Relaxed structures from a DFT study of these cases:
- an O vacancy with added Se near the interface of amorphous Al2O3 on amorphous InGaZnO4
- an O vacancy near the interface of amorphous Al2O3 on amorphous InGaZnO4

They can include metastable forms and reference structures, such as a clean host or a free molecule. Learned potentials proposed many of the starting structures, and made any amorphous part.

A periodic cell (Al52Ga20In20O157SeZn20, charge +2), relaxed in HSE06:
270
Lattice="11 0 0 0 11 0 0 0 25.6374" pbc="T T T"
O 7.573 9.475 0.227
O 0.249 9.911 0.243
Ga 8.305 3.753 0.299
In 2.594 3.953 0.5
O 5.686 7.206 0.633
Zn 6.925 0.238 0.677
Zn 3.543 0.542 0.671
Ga 5.692 5.323 1.05
In 9.397 9.076 1.044
O 8.996 5.321 1.071
In 10.96 6.137 1.137
In 3.578 7.525 1.074
O 1.391 7.715 1.129
O 5.846 3.24 1.17
O 3.842 5.397 1.319
O 9.08 2.675 1.611
Zn 10.986 2.892 1.61
O 0.397 0.963 1.736
O 3.069 2.2 1.656
O 3.31 9.855 1.654
Zn 1.436 9.643 1.829
O 0.918 4.475 2.177
O 5.81 0.297 2.356
O 9.619 7.544 2.522
O 8.77 10.588 2.471
Ga 5.771 2.122 2.553
O 6.385 5.596 2.843
Zn 8.439 5.805 2.9
Ga 10.336 0.311 3.062
O 4.29 7.723 3.073
Ga 2.831 2.02 3.447
Zn 8.823 2.877 3.497
O 0.357 9.729 3.483
In 4.231 9.9 3.525
O 1.017 6.718 3.701
O 7.123 2.104 3.82
O 4.58 2.7 3.876
Zn 4.957 4.714 3.915
Ga 1.306 4.883 3.958
Ga 10.702 7.977 3.954
In 7.348 10.928 4.104
O 9.326 4.557 4.241
Zn 2.845 7.119 4.196
O 2.904 0.403 4.294
In 6.026 7.355 4.252
O 1.632 3.024 4.364
O 10.085 1.458 4.483
O 5.996 9.411 4.454
O 3.182 5.199 4.559
O 7.891 6.921 5.014
Zn 1.53 10.158 5.013
O 2.897 8.818 5.098
Ga 5.743 2.458 5.444
O 6.164 4.27 5.485
O 8.688 10.074 5.51
Zn 0.102 2.949 5.63
O 10.617 8.133 5.757
O 6.6 0.938 5.936
O 0.819 4.917 5.889
In 8.291 5.029 5.931
O 5.052 6.857 6.077
In 2.75 4.045 6.323
In 9.743 0.533 6.462
O 4.162 2.394 6.567
In 8.636 8.233 6.56
Zn 0.273 6.553 6.739
O 0.785 10.735 6.723
Zn 2.752 0.932 6.894
In 3.786 8.238 6.878
O 9.739 2.597 7.04
O 1.504 2.529 7.141
Zn 5.689 5.377 7.208
O 4.194 10.366 7.175
O 9.37 6.323 7.383
In 6.372 10.799 7.591
O 7.439 4.404 7.732
O 1.708 7.68 7.652
O 7.07 8.838 7.84
Ga 0.796 9.287 7.894
O 3.989 4.556 7.984
O 8.416 0.431 8.141
In 8.061 2.547 8.485
Ga 4.359 2.619 8.498
O 6.05 1.845 8.653
In 0.194 3.03 8.723
O 10.122 9.095 8.678
O 4.161 8.311 8.948
O 3.272 1.111 8.966
Zn 8.495 5.516 9.007
Ga 3.833 10.225 9.016
O 5.926 6.064 9.206
O 1.956 9.79 9.321
O 10.911 1.175 9.626
O 9.39 3.793 9.639
In 6.235 8.075 9.577
Ga 4.39 5.227 9.747
Zn 2.287 7.741 9.774
O 5.559 10.329 9.847
O 1.544 3.998 9.943
In 9.359 10.91 9.958
Zn 1.647 0.567 10.057
O 8.342 7.073 10.238
Ga 9.979 7.96 10.176
O 4.33 3.415 10.261
Zn 6.114 1.253 10.523
O 0.493 6.998 10.453
O 8.054 1.465 10.606
O 3.382 6.384 10.728
Ga 2.71 3.125 11.164
O 9.77 9.418 11.35
In 0.862 5.3 11.577
O 2.163 1.45 11.663
In 9.221 2.788 11.677
O 3.204 9.033 11.794
Zn 4.758 10.171 11.83
Zn 7.861 6.361 12.078
Ga 4.316 7.284 12.077
O 5.809 8.476 12.051
O 5.238 0.971 12.183
O 5.859 5.938 12.215
O 10.982 3.522 12.296
O 2.49 4.34 12.485
O 8.449 4.586 12.477
O 10.094 1.05 12.86
Ga 0.937 1.275 13.032
Se 5.66 4.281 12.975
Ga 9.816 9.066 13.182
O 8.307 7.911 13.257
Ga 2.213 9.08 13.329
O 0.524 8.255 13.47
O 3.376 7.054 13.595
Ga 6.182 1.204 13.68
O 0.312 5.615 13.654
O 7.693 2.211 13.838
Zn 3.58 4.987 13.835
Ga 6.668 8.556 13.795
O 1.587 10.761 13.884
Al 0.088 3.933 14.085
Al 7.954 4.052 14.078
O 6.464 10.362 14.249
O 1.031 2.474 14.383
Al 0.558 6.949 14.697
O 9.555 9.986 14.724
In 9.379 1.11 14.89
O 9.501 3.62 14.912
O 7.575 5.559 15.034
O 3.092 9.154 15.031
O 5.776 7.62 15.217
O 5.39 1.438 15.388
Al 3.619 7.476 15.414
O 4.127 5.727 15.641
Al 2.012 10.447 15.641
O 1.935 6.71 15.721
O 10.209 7.276 15.741
O 3.11 3.454 15.797
Al 5.888 5.711 15.754
Al 6.274 10.975 15.945
Al 1.441 2.507 16.124
O 0.694 4.251 16.116
Al 8.642 6.533 16.144
Al 9.863 9.015 16.216
O 7.932 0.362 16.346
O 2.343 1.014 16.304
Al 2.415 5.052 16.258
Al 4.634 2.754 16.384
O 8.181 8.287 16.406
O 0.553 9.681 16.377
O 10.614 1.858 16.578
O 5.881 4.043 16.564
Al 9.885 3.564 16.75
O 5.524 9.71 16.841
Al 6.516 8.193 16.956
O 8.982 5.136 17.211
O 8.15 2.827 17.334
O 6.703 6.355 17.328
O 3.915 7.68 17.343
Al 7.315 4.341 17.59
O 2.784 10.179 17.683
Al 7.965 1.197 17.893
O 4.356 1.984 17.925
Al 4.208 9.295 17.926
O 2.516 5.22 17.983
O 1.609 2.594 18.082
Al 1.048 9.604 18.078
Al 2.697 1.068 18.154
Al 2.738 6.89 18.436
O 10.183 9.111 18.467
O 6.497 0.521 18.623
O 10.384 3.521 18.557
O 1.386 7.976 18.606
Al 10.944 1.782 18.655
Al 1.157 4.294 18.747
O 6.701 8.449 18.735
O 0.918 0.204 18.842
O 9.376 0.834 18.845
O 0.135 5.761 18.927
Al 9.471 5.065 19.225
Al 7.208 6.755 19.177
O 7.455 4.77 19.311
O 8.951 6.852 19.31
Al 10.706 7.45 19.279
Al 5.156 1.518 19.479
O 4.562 9.342 19.684
Al 9.509 10.281 19.655
Al 6.391 9.936 19.827
O 3.41 0.887 19.867
O 3.476 6.745 20.02
O 1.882 4.249 20.419
O 5.958 6.382 20.386
O 0.499 1.913 20.453
O 6.019 2.807 20.461
O 8.019 10.131 20.495
Al 0.983 0.196 20.734
Al 6.159 4.621 20.816
Al 4.865 7.758 20.805
O 5.619 0.357 20.882
O 2.092 9.781 20.868
O 9.761 4.734 20.951
O 0.114 7.497 21.007
Al 3.779 10.485 20.966
Al 2.958 5.478 21.128
O 10.471 10.338 21.08
Al 1.298 2.988 21.526
O 6.221 8.788 21.478
O 4.388 4.56 21.669
Al 6.624 1.67 21.83
Al 0.055 5.799 21.817
Al 1.672 8.188 21.791
O 3.616 8.268 22.037
Al 7.614 9.625 22.146
O 1.816 6.299 22.188
O 8.28 2.352 22.259
O 7.199 4.853 22.317
Al 8.891 4.206 22.41
O 0.993 0.479 22.542
O 2.689 2.453 22.539
O 0.405 3.972 22.647
O 3.884 10.959 22.759
Al 4.152 3.349 22.936
Al 10.613 10.241 22.88
O 7.019 0.115 23.013
O 9.075 9.082 22.998
O 5.614 2.376 23.137
O 9.789 5.945 23.096
Al 2.466 0.841 23.32
O 0.777 8.87 23.287
O 5.046 6.479 23.588
Al 6.587 5.773 23.71
Al 4.155 7.941 23.657
Al 5.37 10.863 23.735
Al 9.287 7.466 23.768
Al 8.703 1.723 23.875
O 9.996 0.532 24.186
O 9.316 3.544 24.22
O 7.589 7.176 24.194
O 5.371 9.158 24.249
Al 0.103 3.925 24.342
O 4.075 3.479 24.697
O 2.841 8.078 24.79
O 2.137 0.508 24.973
Al 5.723 2.647 25.03
Al 1.046 8.405 25.018
O 6.697 4.63 25.105
O 5.201 0.817 25.24
O 7.505 1.963 25.184
O 1.017 5.123 25.223
O 10.277 7.662 25.23
Al 6.558 8.232 25.185
O 0.586 2.562 25.339
Al 0.431 0.738 25.497

A periodic cell (Al52Ga20In20O157SeZn20, charge +1, net moment 1 μB), relaxed in HSE06:
270
Lattice="11 0 0 0 11 0 0 0 25.6374" pbc="T T T"
O 7.544 9.464 0.218
O 0.235 9.906 0.205
Ga 8.293 3.734 0.283
In 2.559 3.953 0.481
Zn 6.914 0.237 0.67
Zn 3.533 0.561 0.67
O 5.67 7.203 0.653
Ga 5.67 5.313 1.04
In 9.379 9.075 1.013
O 8.953 5.314 1.056
In 10.92 6.128 1.102
In 3.548 7.5 1.082
O 1.367 7.714 1.124
O 5.812 3.239 1.158
O 3.819 5.386 1.302
O 9.085 2.673 1.601
Zn 10.996 2.897 1.615
O 0.379 0.956 1.707
O 3.068 2.205 1.666
O 3.284 9.903 1.692
Zn 1.415 9.656 1.789
O 0.905 4.514 2.147
O 5.809 0.308 2.363
O 8.749 10.588 2.428
Ga 5.756 2.134 2.548
O 9.632 7.53 2.484
O 6.362 5.588 2.832
Zn 8.418 5.803 2.894
Ga 10.313 0.307 3.03
O 4.257 7.724 3.072
Ga 2.839 2.039 3.456
Zn 8.836 2.887 3.488
O 0.353 9.734 3.451
In 4.191 9.901 3.549
O 1.065 6.719 3.742
O 7.117 2.138 3.808
O 4.588 2.7 3.893
Zn 4.969 4.708 3.933
Ga 10.722 7.962 3.901
Ga 1.325 4.88 3.95
In 7.327 10.933 4.074
O 1.539 3.014 4.229
O 9.332 4.572 4.226
In 6.006 7.362 4.229
Zn 2.889 7.101 4.291
O 2.9 0.462 4.428
O 10.053 1.45 4.445
O 5.964 9.423 4.455
O 3.19 5.155 4.571
O 7.879 6.919 4.949
Zn 1.456 10.108 5.037
O 2.912 8.864 5.098
Ga 5.831 2.489 5.447
O 8.689 10.057 5.42
O 6.201 4.315 5.494
Zn 0.168 2.89 5.592
O 10.616 8.13 5.694
O 6.685 0.954 5.934
O 0.876 4.899 5.93
In 8.291 5.045 5.916
O 4.986 6.878 6.037
In 9.703 0.513 6.413
In 2.814 4.098 6.422
Zn 2.982 0.951 6.542
In 8.636 8.233 6.481
O 4.289 2.437 6.577
Zn 0.314 6.586 6.687
O 0.679 10.716 6.689
In 3.863 8.358 6.887
O 1.631 2.412 7
O 9.814 2.573 7.01
O 4.202 10.482 7.2
Zn 5.653 5.42 7.252
O 9.405 6.354 7.321
O 1.737 7.776 7.593
In 6.456 10.845 7.622
O 7.502 4.415 7.742
O 7.088 8.836 7.739
Ga 0.811 9.373 7.935
O 4.039 4.544 8.043
O 8.495 0.45 8.156
In 8.143 2.574 8.508
Ga 4.477 2.705 8.534
In 0.296 2.877 8.59
O 6.152 1.892 8.659
O 10.145 9.159 8.725
Zn 8.591 5.547 8.948
O 4.221 8.441 8.957
O 5.956 6.189 9.091
Ga 3.942 10.364 9.084
O 3.445 1.225 9.241
O 2.027 9.849 9.311
O 9.56 3.828 9.577
Zn 2.361 7.793 9.589
In 6.303 8.18 9.569
O 0.006 1.151 9.685
O 5.783 10.373 9.713
O 1.696 3.769 9.783
In 9.418 10.937 10.007
Zn 1.733 0.542 10.169
Ga 4.732 5.328 10.16
O 8.374 7.073 10.201
Ga 9.991 7.978 10.169
O 4.568 3.475 10.337
O 0.546 7.058 10.288
Zn 6.23 1.2 10.53
O 8.181 1.554 10.605
O 3.285 6.47 10.683
Ga 2.923 2.981 11.058
In 1.192 5.32 11.111
O 9.813 9.393 11.405
In 9.359 2.985 11.605
O 2.215 1.446 11.77
O 5.608 5.964 11.771
Zn 7.619 6.289 11.924
O 3.345 9.248 11.926
Ga 4.279 7.449 12.016
O 5.886 8.49 12.023
O 5.39 1.081 12.215
O 2.561 4.304 12.239
O 10.832 4.283 12.284
O 8.149 4.507 12.402
Zn 4.97 10.257 12.447
O 10.186 1.374 12.846
Ga 1.026 1.285 13.153
O 8.31 7.726 13.232
Ga 9.826 8.856 13.195
Se 5.401 4.247 13.425
Ga 2.24 9.039 13.38
O 0.559 8.081 13.531
O 3.337 7.225 13.593
Ga 5.984 1.976 13.665
Zn 3.213 5.216 13.732
Ga 6.716 8.442 13.811
O 1.456 10.695 13.939
O 7.764 2.339 14.037
Al 0.203 4.084 13.979
Al 8.06 4.141 14.114
O 6.283 10.19 14.122
O 1.102 2.643 14.355
O 1.254 5.417 14.4
O 9.526 9.928 14.636
In 9.31 1.063 14.826
O 9.667 4.002 14.876
Al 0.71 6.993 14.962
O 7.521 5.555 15.081
O 3.121 9.237 15.077
O 5.724 7.582 15.227
O 5.31 1.475 15.353
Al 3.686 7.566 15.495
O 4.019 5.772 15.605
O 10.169 7.232 15.735
Al 1.955 10.43 15.698
Al 6.196 10.954 15.709
Al 5.797 5.679 15.762
O 3.023 3.46 15.914
O 1.995 7.009 16.13
Al 1.384 2.534 16.171
Al 2.348 5.113 16.237
Al 8.582 6.505 16.195
Al 9.793 8.998 16.182
O 7.841 0.304 16.253
O 2.253 1.013 16.305
O 10.53 1.893 16.377
Al 4.544 2.758 16.427
O 8.126 8.277 16.369
O 0.477 9.654 16.394
O 0.678 4.235 16.603
O 5.773 4.059 16.652
Al 9.873 3.581 16.75
O 5.517 9.782 16.807
Al 6.444 8.209 16.962
O 8.087 2.796 17.239
O 8.925 5.113 17.257
O 6.682 6.367 17.334
O 4.069 7.739 17.389
Al 7.266 4.302 17.6
O 2.718 10.165 17.683
Al 7.909 1.153 17.805
O 4.298 1.917 17.936
Al 4.217 9.385 17.923
O 2.572 5.232 17.991
Al 0.971 9.572 18.109
Al 2.632 1.041 18.18
O 1.515 2.488 18.162
Al 2.729 6.933 18.323
O 10.128 9.072 18.487
O 10.257 3.445 18.604
Al 1.104 4.306 18.557
O 6.489 0.53 18.668
O 1.355 7.975 18.667
O 6.693 8.477 18.733
O 9.334 0.793 18.772
Al 10.89 1.777 18.807
O 0.843 0.155 18.902
O 0.068 5.739 18.897
Al 9.422 5.027 19.233
Al 7.167 6.761 19.16
O 7.396 4.734 19.318
O 8.901 6.825 19.33
Al 10.662 7.416 19.291
Al 5.118 1.5 19.489
O 4.549 9.38 19.682
Al 9.48 10.27 19.655
Al 6.379 9.957 19.83
O 3.36 0.864 19.894
O 3.449 6.789 19.96
O 1.825 4.239 20.326
O 5.929 6.389 20.378
O 5.96 2.803 20.464
O 7.997 10.15 20.517
O 0.431 1.862 20.552
Al 0.957 0.148 20.78
Al 6.116 4.621 20.792
Al 4.827 7.765 20.766
O 5.584 0.36 20.91
O 2.072 9.748 20.887
O 9.72 4.714 20.961
Al 2.915 5.472 21
O 0.054 7.469 21.02
Al 3.752 10.468 20.987
O 10.43 10.312 21.099
Al 1.294 3.019 21.477
O 6.193 8.789 21.477
O 4.335 4.569 21.627
Al 6.579 1.676 21.822
Al 0.032 5.768 21.806
Al 1.646 8.145 21.765
O 3.606 8.253 22.032
O 1.807 6.277 22.122
O 8.236 2.346 22.248
Al 7.584 9.621 22.152
O 7.153 4.847 22.307
Al 8.838 4.193 22.402
O 2.662 2.44 22.508
O 0.979 0.4 22.59
O 0.424 3.987 22.628
O 3.861 10.948 22.778
Al 4.111 3.365 22.908
Al 10.585 10.197 22.893
O 7.004 0.117 23.033
O 9.038 9.065 23.013
O 5.581 2.394 23.132
O 9.77 5.916 23.107
Al 2.448 0.844 23.322
O 0.741 8.807 23.277
O 5.013 6.459 23.635
Al 6.556 5.76 23.705
Al 4.134 7.927 23.65
Al 5.351 10.85 23.741
Al 9.264 7.443 23.757
Al 8.659 1.696 23.856
O 9.96 0.523 24.186
O 9.296 3.525 24.196
O 7.566 7.155 24.194
O 5.352 9.144 24.247
Al 0.079 3.932 24.312
O 4.032 3.474 24.678
O 2.829 8.081 24.798
O 2.128 0.534 24.983
Al 5.694 2.656 25.013
Al 1.029 8.384 25.005
O 6.67 4.609 25.091
O 5.188 0.816 25.238
O 7.482 1.965 25.182
O 0.991 5.136 25.191
O 10.248 7.651 25.225
Al 6.532 8.213 25.183
O 0.571 2.577 25.325
Al 0.409 0.747 25.471

A periodic cell (Al52Ga20In20O157SeZn20), relaxed in HSE06:
270
Lattice="11 0 0 0 11 0 0 0 25.6374" pbc="T T T"
O 7.591 9.473 0.239
O 0.257 9.904 0.243
Ga 8.279 3.732 0.28
In 2.58 3.931 0.501
Zn 6.861 0.225 0.593
O 5.694 7.183 0.615
Zn 3.623 0.499 0.677
O 8.996 5.306 1.006
Ga 5.682 5.3 1.06
In 10.966 6.114 1.131
In 3.573 7.511 1.071
O 1.384 7.692 1.11
In 9.409 9.061 1.099
O 5.882 3.222 1.173
O 3.834 5.388 1.299
O 3.342 9.738 1.546
O 3.072 2.186 1.597
O 9.025 2.649 1.585
Zn 10.931 2.851 1.62
O 0.396 0.94 1.726
Zn 1.478 9.63 1.818
O 5.576 0.301 2.092
O 0.887 4.421 2.162
Ga 5.775 2.047 2.531
O 9.683 7.473 2.52
O 8.834 10.458 2.623
O 6.391 5.565 2.843
Zn 8.446 5.743 2.841
Ga 10.406 0.261 3.098
O 4.36 7.71 3.06
Ga 2.865 1.946 3.384
In 4.384 9.877 3.386
Zn 8.765 2.775 3.49
O 0.436 9.673 3.481
O 1.13 6.651 3.682
O 7.087 1.883 3.833
O 4.598 2.62 3.854
Zn 4.986 4.642 3.944
Ga 1.308 4.787 3.94
Ga 10.814 7.9 3.932
O 2.953 0.267 4.07
O 9.219 4.5 4.159
In 6.115 7.369 4.219
O 1.639 2.884 4.325
Zn 2.97 7.035 4.263
O 6.188 9.446 4.305
O 10.003 1.455 4.395
O 3.176 5.077 4.512
In 7.657 10.898 4.454
O 7.943 6.928 5.047
Zn 1.673 10.079 4.973
O 3.032 8.751 5.137
Ga 5.729 2.275 5.469
O 6.157 4.106 5.476
Zn 0.05 2.623 5.611
O 10.742 8.019 5.73
O 0.741 4.718 5.798
In 8.274 4.998 5.881
O 5.049 6.745 5.932
O 8.929 10.099 5.886
O 6.711 0.881 6.142
In 2.691 3.811 6.215
O 4.122 2.146 6.486
Zn 0.349 6.385 6.644
In 8.769 8.156 6.653
O 1.014 10.575 6.745
In 3.963 8.168 6.901
Zn 2.757 0.755 7.03
O 1.441 2.349 7.108
Zn 5.506 5.144 7.073
O 9.751 2.307 7.163
In 9.959 0.21 7.284
O 9.47 6.218 7.322
O 4.264 10.255 7.308
O 1.862 7.438 7.587
O 7.579 4.284 7.659
O 3.833 4.341 7.848
O 7.041 8.713 7.806
Ga 0.964 9.037 7.783
In 6.386 10.742 7.847
O 10.225 8.917 8.415
In 8.022 2.461 8.493
Ga 4.289 2.617 8.453
O 8.327 0.287 8.64
O 5.989 1.881 8.665
In 0.218 2.912 8.723
O 5.838 5.786 8.841
Zn 8.628 5.416 8.909
O 3.244 1.079 9.01
O 4.253 8.176 9.012
Ga 3.867 10.084 9.158
O 2.002 9.611 9.284
O 10.867 0.883 9.357
In 6.316 7.7 9.447
O 9.455 3.746 9.625
Zn 2.307 7.455 9.607
Zn 1.617 0.399 9.99
O 1.522 3.881 9.961
Ga 9.995 7.971 10.026
O 5.512 10.423 9.957
O 8.388 7.013 10.093
Ga 4.702 5.25 10.166
O 4.379 3.397 10.299
O 0.462 6.934 10.37
In 9.29 0.238 10.607
Zn 5.908 1.448 10.58
O 7.865 1.783 10.758
O 3.249 6.271 10.818
Ga 2.743 3.04 11.135
O 5.785 6.497 11.248
O 9.755 9.344 11.292
In 0.98 5.283 11.543
O 2.045 1.393 11.563
In 9.076 3.14 11.674
O 3.21 9.168 11.758
Zn 7.663 6.517 11.987
Ga 4.277 7.508 11.975
Zn 4.872 10.302 12.021
O 5.154 1.113 12.291
O 10.916 3.559 12.325
O 5.696 8.663 12.434
O 10.044 0.968 12.536
O 2.48 4.16 12.541
O 8.466 4.885 12.558
Ga 0.849 1.299 12.941
Ga 9.791 8.992 13.129
Se 5.664 4.129 13.165
O 8.257 7.929 13.278
Ga 2.2 9.16 13.275
O 0.529 8.284 13.438
O 3.411 7.112 13.546
O 0.471 5.638 13.624
Ga 6 1.844 13.709
Zn 3.62 5.127 13.663
O 7.83 2.324 13.881
O 1.514 10.808 13.852
Ga 6.684 8.69 13.955
Al 0.084 3.995 14.097
Al 7.954 4.223 14.115
O 6.566 10.469 14.286
O 0.814 2.397 14.386
O 9.575 10.04 14.624
Al 0.587 6.987 14.664
In 9.308 1.131 14.855
O 9.5 3.857 14.947
O 3.041 9.205 15.005
O 7.517 5.646 15.131
O 5.744 7.676 15.332
Al 3.623 7.533 15.38
O 5.417 1.554 15.475
O 4.093 5.761 15.597
Al 1.944 10.489 15.598
O 1.935 6.779 15.726
O 10.191 7.323 15.661
O 3.06 3.456 15.817
Al 5.839 5.79 15.837
Al 6.303 0.063 15.885
Al 1.393 2.536 16.106
O 0.702 4.289 16.073
Al 9.842 9.071 16.111
Al 2.422 5.089 16.208
Al 8.645 6.59 16.163
O 2.272 1.034 16.299
O 7.964 0.393 16.392
Al 4.603 2.842 16.427
O 8.189 8.349 16.415
O 0.499 9.731 16.382
O 10.542 1.921 16.575
Al 9.847 3.632 16.747
O 5.806 4.151 16.702
O 5.539 9.819 16.861
Al 6.513 8.278 16.988
O 8.114 2.91 17.333
O 8.98 5.221 17.263
O 3.911 7.747 17.332
O 6.698 6.432 17.408
Al 7.295 4.429 17.632
O 2.751 10.225 17.7
Al 7.956 1.273 17.905
O 4.3 2.028 17.946
O 2.499 5.268 17.947
Al 4.196 9.369 17.901
Al 2.656 1.105 18.149
O 1.57 2.633 18.076
Al 1.012 9.648 18.088
Al 2.728 6.94 18.399
O 10.195 9.164 18.55
O 10.371 3.583 18.552
O 1.374 8.017 18.595
O 6.495 0.609 18.657
Al 10.921 1.843 18.667
Al 1.151 4.347 18.729
O 0.889 0.257 18.848
O 6.718 8.533 18.76
O 9.355 0.913 18.881
O 0.134 5.815 18.945
Al 9.469 5.123 19.242
Al 7.213 6.832 19.203
Al 10.705 7.509 19.308
O 7.467 4.822 19.355
O 8.952 6.91 19.362
Al 5.125 1.576 19.482
O 4.553 9.398 19.671
Al 9.501 10.353 19.678
Al 6.381 10.018 19.827
O 3.368 0.932 19.879
O 3.473 6.789 19.988
O 6.006 2.861 20.445
O 1.892 4.282 20.398
O 5.956 6.442 20.398
O 0.49 1.96 20.465
O 8.007 10.194 20.506
Al 0.977 0.241 20.743
Al 6.162 4.671 20.813
Al 4.854 7.814 20.786
O 5.59 0.415 20.887
O 2.07 9.805 20.859
Al 3.749 10.523 20.948
O 9.777 4.757 20.958
O 0.116 7.531 21.032
Al 2.962 5.522 21.098
O 10.456 10.402 21.107
Al 1.317 3.029 21.518
O 6.202 8.848 21.482
O 4.383 4.604 21.646
Al 6.616 1.72 21.81
Al 0.062 5.824 21.829
Al 1.671 8.218 21.799
O 3.611 8.288 22.03
Al 7.618 9.652 22.141
O 8.282 2.371 22.229
O 1.826 6.324 22.176
O 7.205 4.885 22.311
Al 8.889 4.227 22.404
O 2.704 2.482 22.532
O 1.009 0.509 22.55
O 0.433 4.005 22.649
O 3.867 10.965 22.735
Al 4.154 3.403 22.925
Al 10.617 10.267 22.893
O 7.018 0.14 22.997
O 9.069 9.093 22.992
O 5.63 2.459 23.103
O 9.789 5.967 23.098
Al 2.479 0.874 23.333
O 0.776 8.894 23.292
O 5.042 6.479 23.564
Al 4.15 7.936 23.65
Al 6.583 5.783 23.714
Al 5.363 10.846 23.678
Al 8.702 1.725 23.845
Al 9.281 7.484 23.773
O 9.993 0.535 24.174
O 9.315 3.545 24.188
O 7.584 7.186 24.19
O 5.373 9.156 24.246
Al 0.099 3.917 24.339
O 4.073 3.508 24.685
O 2.827 8.043 24.764
O 2.161 0.516 24.981
Al 5.72 2.668 25
Al 1.041 8.399 25.02
O 5.185 0.848 25.123
O 7.496 1.963 25.141
O 6.679 4.619 25.086
O 1.018 5.112 25.215
O 10.266 7.672 25.233
Al 6.562 8.236 25.195
O 0.564 2.55 25.333
Al 0.453 0.728 25.504
